Computed values

normal spinel MgAl2O4, Al-site As (As_Al) by DD-RSH-CAM (remark: a charge may not be stable; the host's gap may be too wide) => transition level above valence band (-2/-3) 7.99 eV, transition level below conduction band (-2/-3) 1.24 eV, transition level above valence band (-3/-4) 8.05 eV, transition level below conduction band (-3/-4) 1.18 eV
amorphous In-Ga-Zn-O (In:Ga:Zn = 5:1:6), Zn atom (bonded to 4 O; 3.80 Å from the defect) at interstitial H (charge -1; as H on metal; nearest metals Zn at 1.7 Å, Zn at 1.8 Å, In at 2.6 Å, In at 2.9 Å and Ga at 3.0 Å) by LAK on r2SCAN geometries (remark: such values missed their lab check; a learned potential made the glass; usually not the lowest form at this charge) => quadrupole coupling C_Q of ⁶⁷Zn 18.6 MHz
hydroxylated α-Al2O3(0001) slab bearing 15.3 bridging OH per square nanometer of surface, band of the O-H stretch of hydrogen-bonded OH bonded to two Al (the highest in wavenumber of 3 such; one mode per cell) at the reacting site after the step O-H* + MoF6 → O-MoF5* + HF, 1.4 nm² supercell by r2SCAN+rVV10 (remark: such values missed their lab check in r2SCAN+rVV10; the product may have lower forms; rough for a hydrogen-bonded group) => anharmonic wavenumber (Morse estimate) 3635 cm-1
vapor-phase BH3 addition to OsO4 producing OsH(O)3(BH2O) by CCSD(T)//ωB97X-D3(BJ) (remark: not checked against measurements; DFT didn't confirm the whole path; its basis overbinds saddles with such heavy atoms, so the barrier is probably too low) => transition-state enthalpy at 298 K (relative to the separated reactants, singlet path, step 2 of 2) -12.5 kJ/mol